Hf₂ZrB₂C₂ in R3m, #160
functional: phonons alone in PBEsol, at 300 K, with spin-orbit coupling
phonon-limited resistivity at 300 K, with spin-orbit coupling: 11.07 μΩ cm
mean free path of electrons at 300 K, with spin-orbit coupling: 24.6 nm

Hf₄ZrAl₃C₇ in P3m1, #156
functional: phonons alone in PBEsol, at 300 K, with spin-orbit coupling
phonon-limited resistivity at 300 K, with spin-orbit coupling: 23.36 μΩ cm
mean free path of electrons at 300 K, with spin-orbit coupling: 19.5 nm